Computed values

1. orthorhombic MnCo2Sn3 [No. 65]: r2SCAN ⟨V_Bader⟩(Mn) 12.2 Å3, ⟨V_Bader⟩(Co) 13.7 Å3, ⟨V_Bader⟩(Sn) 22.6 Å3
2. Mg4Pd2CuAg [R-3m]: r2SCAN ⟨V_Bader⟩(Mg) 5.8 Å3, ⟨V_Bader⟩(Pd) 28.9 Å3, ⟨V_Bader⟩(Cu) 22.6 Å3, ⟨V_Bader⟩(Ag) 25.7 Å3